According to r2SCAN+rVV10, Sn2SeBrCl in P2/c has a computed lowest direct bandgap of 1.38 eV and a computed electronic band gap E_g with SOC included of 0.99 eV.
According to r2SCAN+rVV10, C22H28I4N4O2PtS2 in P-1 has a m*_DOS (electrons) of 2.0 m₀, an effective density of states in the conduction band at room temperature of 7.1e+19 cm⁻³, a splitting between the lowest and second-lowest conduction bands of 0.55 eV, a hole effective mass m_h* of 1.9 m₀, an effective hole mass for density of states calculations of 3.8 m₀ and a valence-band effective DOS at room temperature of 1.8e+20 cm⁻³.
At the r2SCAN+U+rVV10 level, Tl2SrMnCl6 in R-3 shows an average Tl Bader charge of 0.77 e, an average Sr Bader charge of 1.62 e, an average Mn Bader charge of 1.47 e and an average Cl Bader charge of -0.77 e.
According to r2SCAN meta-GGA, Ni3InGe2 in P6/mmm has a N(E_F) of 0.27 per eV per atom.